DFT results

r2SCAN+rVV10 predicts that ZnCr₂Te₄ (Fd3̄m) has a B/G ratio of 2.06, a longitudinal sound velocity of 4.01 km s⁻¹, a transverse sound velocity of 2.18 km s⁻¹, a mean sound speed of 2.43 km s⁻¹, a Debye temperature of 244 K and a κ_min of 0.53 W/(m·K).

r2SCAN+U gives HgIn2NpCl6 (R3) a magnetic moment per atom of 0.30 μB per atom.

DFT (r2SCAN) predicts that CaRu₄P₁₂ skutterudite has an elastic tensor component C11 of 280 GPa, an elastic tensor component C12 of 112 GPa and an elastic tensor component C44 of 107 GPa.

r2SCAN+rVV10 predicts that Sn₃Sb₂Se₆ (P3̄) has an enthalpy of formation of -0.30 eV/atom.

DFT (r2SCAN) gives Rb₂Pa(BO₃)₂ (R3̄m) a shortest B–O bond length of 1.38 Å, a shortest Pa–O bond length of 2.27 Å and a shortest Rb–O bond length of 2.96 Å.

r2SCAN shifted to the HSE06 gap predicts that Na₂PdS₈O₂₆ (P2₁/c) has a threshold energy for direct absorption of 1 per micrometer of 5.15 eV, a calculated absorption onset relative to the band gap of 1.23 eV, a threshold energy for direct absorption of 10 per micrometer of 5.18 eV, a direct optical absorption coefficient α at λ = 589 nm of 0.00 per μm and an ideal solar conversion efficiency of a 0.5 micron thick PV cell without phonon-assisted absorption of 0.0 %.

hybrid DFT (HSE06) gives AgGa₂Br₈ (C2/m) a largest absolute integrated magnetization in any Ag atomic sphere of 0.31 μB and a largest absolute integrated magnetization in any Br atomic sphere of 0.12 μB.

DFT (r2SCAN) predicts that BaSrPd₄In₂ (P6̄m2) has a width of the photon-energy range with hyperbolic dispersion of 0.00 eV and an average imaginary part of the interband relative permittivity (800–2500 nm) of 13.

DFT (r2SCAN) gives Ca₃GaN₃ (P6₃/m) an electron effective mass m_n* (density of states) of 0.27 m_0, an effective density of states in the conduction band at 300 K of 3.6e+18 cm^-3, an energy separation between the two lowest conduction bands of 1.19 eV, an effective mass of a hole (m*_h) of 1.7 m_0, a m_dh* of 5.5 m_0 and a valence-band effective DOS at 300 K of 3.2e+20 cm^-3.

DFT (r2SCAN) predicts that Ca6RhPd5 (Cmmm) has an elastic tensor component C11 of 97.0 GPa, an elastic tensor component C12 of 38.5 GPa, an elastic tensor component C13 of 54.8 GPa, an elastic tensor component C22 of 96.5 GPa, an elastic tensor component C23 of 55.5 GPa and an elastic tensor component C33 of 82.5 GPa.

r2SCAN shifted to the HSE06 gap gives Ag5Br2F5 (P-1) a 589 nm refractive index along an indicatrix axis inclined at 41° to b of 0.89, a refractive index at 589 nm at 30° to the c axis of 0.93 and a n(589 nm) at 46° from the a axis of 1.87.

r2SCAN+rVV10 gives La5GeBi4 (I4/m) a spectral position of the reflectivity minimum of 530 nm and a minimum reflectance of the dip of 32 %.

hybrid DFT (HSE06) predicts that MgIn₆WO₁₂ (P1̄) has a calculated smallest direct band-gap energy E_g,dir of 0.51 eV.

DFT (r2SCAN) gives La2O2(O2) (Immm) a calculated smallest direct band-gap energy E_g,dir of 3.40 eV.

DFT (r2SCAN) predicts that UNi₂Ge₂ (I4/mmm) has an average Bader charge of U of 1.59 e, an average Bader charge of Ni of -0.37 e and an average Bader charge of Ge of -0.43 e.

DFT (r2SCAN) gives YPd₄GaAl₂ (R3̄m) a shortest Pd–Ga bond length of 2.48 Å, a shortest Pd–Al bond length of 2.53 Å and a shortest Y–Pd bond length of 3.03 Å.